1. LaRuAl (P4/nmm): r²SCAN formation enthalpy -0.50 eV per atom
2. MgSbTe2I (P321, no. 150): rev-vdW-DF2 formation enthalpy -0.53 eV per atom
3. Al4P2I3Br3 (I-4): PBE0 formation enthalpy -0.88 eV per atom
4. BaNb2O6 (C2221): r²SCAN formation enthalpy -3.11 eV per atom
5. Cu2Al2Se3S (C2): HSE formation enthalpy -0.85 eV per atom
6. Mg35Se (P3m1): r²SCAN formation enthalpy -0.02 eV per atom
7. Ti17Ru31Ge16 (I-43m, no. 217): r²SCAN formation enthalpy -0.74 eV per atom
8. MoAl3 (Immm, no. 71): r²SCAN formation enthalpy -0.31 eV per atom
9. Ni2GaAlSi (P3m1): r²SCAN formation enthalpy -0.50 eV per atom
10. Sr3PbO4 (R3m, no. 160): HSEsol formation enthalpy -2.40 eV per atom
11. Nb2V2N5 (I41/a, no. 88): r²SCAN formation enthalpy -1.15 eV per atom
12. Sr4Bi2O9 (P21/c): r²SCAN formation enthalpy -2.20 eV per atom
13. Ba2Zr3Ir7Pt2Al5 (Amm2, no. 38): r²SCAN formation enthalpy -0.95 eV per atom
14. Li3Mn3O8 (R-3m): r²SCAN formation enthalpy -2.04 eV per atom
15. Y2HgSe4 (Fd-3m, no. 227): r2SCAN+rVV10 formation enthalpy -1.61 eV per atom
16. Sr2ScAsO6 (Fm-3m, no. 225): r²SCAN formation enthalpy -2.89 eV per atom
17. MnTiN2 (I41/amd, no. 141): r²SCAN formation enthalpy -1.24 eV per atom
18. Mg5Ni3Ta4O18 (P3, no. 143): r2SCAN+U formation enthalpy -2.80 eV per atom
19. TlV3O8 (Cmcm): r²SCAN formation enthalpy -2.32 eV per atom
20. orthorhombic cadmium tin nitride: r²SCAN formation enthalpy 0.11 eV per atom
21. NaGaSe2 (Pna21, no. 33): r2SCAN+rVV10 formation enthalpy -0.99 eV per atom
22. CoCu21Ge3 (Cmcm, no. 63): r²SCAN formation enthalpy 0.03 eV per atom
23. CsCu6O8 (Cmmm, no. 65): r²SCAN formation enthalpy -0.81 eV per atom
24. (VO)2(PO4)2·H2O (P-1, no. 2): r2SCAN+U+rVV10 formation enthalpy -2.12 eV per atom